LAK with a full core hole on r2SCAN geometries gives the O atom (of those within 4 Å) whose 1s level changes most at an O vacancy (charge 0) in amorphous InGaZnO<sub>4</sub> with a low mass density of 4.75 g cm⁻³ (remark: such values missed their lab check; a learned potential made the glass; some sites aren't minima in HSE06; some sites include a lasting rearrangement of the glass) a scatter (1σ) of the shift of the centroid of the O K-edge absorption (over 32 sites) of 0.19 eV, a shift of the centroid of the O K-edge absorption (relative to the same atom without the defect, mean over the 5 sites where it's bonded to 2 In and 1 Ga) of 0.11 eV, a shift of the centroid of the O K-edge absorption (relative to the same atom without the defect, mean over the 5 sites where it's bonded to 2 In and 1 Zn) of 0.08 eV and a shift of the centroid of the O K-edge absorption (relative to the same atom without the defect, mean over the 6 sites where it's bonded to 1 In, 1 Ga and 1 Zn) of -0.04 eV.